At the HSE06@PBE level, high-temperature lanthanum borate shows a calculated min. direct gap of 7.404 eV.

At the HSE06@PBE level, NaCaBO₃ (C2/c, monoclinic) shows a calculated min. direct gap of 5.062 eV.

According to GFN1-xTB (tight binding), 14H-silicon carbide (P3m1, trigonal) (-1.2% equibiaxial strain in (0001)) has a calculated min. direct gap of 2.860 eV. Experimentally, unstrained SiC (cubic, F-43m) has a smallest direct gap of 6.0 eV (300 K).

At the HSE06@PBE level, an atomically thin sheet of potassium iodide shows a calculated min. direct gap of 4.957 eV.